Simulation summary

Formula & System & Method & Remark & Lower limit of log10 of the uptake rate on W(110) over that on HfO2 (150 °C) & Upper limit of log10 of the uptake rate on W(110) over that on HfO2 (150 °C) \\
\hline
bare W(110) as against amorphous HfO2 with 6.7 × 10¹⁴ OH/cm² & initial uptake of tetrakis(dimethylamido)hafnium after the inhibitor 1,2,4-triazole (100 Pa; a full layer wherever it stays), gas-phase precursor at a pressure of 10 Pa & transition-state theory on r²SCAN+rVV10 (no better than guessing on published processes) & this method missed its lab check on sticking probabilities; first steps on ideal surfaces, not a film's selectivity; one patch of a glass that a learned potential made; the limits are for a further step that takes 1 s or no time; this approach missed its lab check on selectivity; uptake on W(110) may be too high & 0.1 & 2.3 \\